First-principles data

BaGeTeO₆ (space group P6̄c2, No. 188), (0001) facet, a half layer of Ba termination above 3 O / r2SCAN / displacement of surface barium atoms away from the middle of the slab: -0.43 Å
LiMnPO₄ (lithium manganese phosphate) (space group Cmcm, No. 63), (011) facet, Li termination above 4 O, P and 2 Mn / r²SCAN+U / displacement of surface lithium atoms away from the middle of the slab: -0.23 Å
Ni(OH)₂ (nickel hydroxide) (space group P3̄m1, No. 164), (011̄3) facet, 0.5 H (out of NiH₂) termination above a half layer of O, Ni₀.₅H₀.₅ (out of NiH₂), a half layer of O, a half layer of O, Ni₀.₅H₁.₅ (out of NiH₂), a half layer of O, O, NiH₁.₅ (out of NiH₂) and O / r²SCAN+U+rVV10 / displacement of surface hydrogen atoms away from the middle of the slab: -0.07 Å
Sn₅Se₆ (space group C2/m, No. 12), (001) facet, a half layer of Sn termination above Se / r²SCAN+rVV10 / displacement of surface tin atoms away from the middle of the slab: -0.19 Å
PtB (platinum monoboride) (space group R3̄m, No. 166), (011̄2) facet, B termination above Pt / r2SCAN / displacement of surface boron atoms away from the middle of the slab: -0.26 Å
Ni₂GeB₂O₆ (space group R3̄, No. 148), (011̄5) facet, O termination above NiBO₂ / r²SCAN+U+rVV10 / displacement of surface oxygen atoms away from the middle of the slab: -0.78 Å
A15 Nb3Si (space group Pm-3n), (211) surface, ending in Nb over NbSi / r2SCAN / displacement of surface niobium atoms away from the middle of the slab: -0.21 Å
ZnPd₂Mg₈ (space group C2/m, No. 12), (010) facet, ZnPd2Mg8 termination above ZnPd2Mg8 / r2SCAN / displacement of surface palladium atoms away from the middle of the slab: -0.28 Å / displacement of surface zinc atoms away from the middle of the slab: -0.15 Å
CH₃O₃PSn (tin(II) methylphosphonate) (space group P2₁/c, No. 14), (010) facet, H termination above H and C / r²SCAN+rVV10 / displacement of surface hydrogen atoms away from the middle of the slab: -0.01 Å
Ta5Se8 (space group C2/m), (20-1) surface, ending in half a plane of Ta over Se / r2SCAN / displacement of surface tantalum atoms away from the middle of the slab: -0.69 Å
ordered Hg₀.₅Zn₀.₅S (space group P4̄m2, No. 115), (112) facet, S termination above HgZn / r2SCAN / displacement of surface sulfur atoms away from the middle of the slab: 0.12 Å
Nb₄SnBa₆O₁₈ (space group R3̄m, No. 166), (101̄4) facet, BaO termination above Ba / r2SCAN / displacement of surface barium atoms away from the middle of the slab: -0.14 Å / displacement of surface oxygen atoms away from the middle of the slab: -0.06 Å